First-principles data

| Compound | System | Theory | Remark | E_reversed − E_initial (dopants fixed in place) [meV per formula unit] | Ps along c (ΔP/2) [μC/cm2] |
|---|---|---|---|---|---|
| Sr,Ta-codoped polar orthorhombic ZrO2 (Pca2₁) with 6.25% Sr and 12.5% Ta on the cation sites | zero stress, single Zr26Ta4Sr2O64 SQS, homogeneous polarization switching via the tetragonal phase | LDA | not checked against measurements; the tetragonal structure is distorted | -11.6 | 53.2 |
| Y,Mo-codoped polar orthorhombic HfO2 (Pca2₁) with 6.25% Y and 3.12% Mo on the cation sites | zero stress, single Hf29Y2MoO64 SQS, homogeneous polarization switching via the tetragonal phase | PBEsol | not checked against measurements | -6.2 | 53.4 |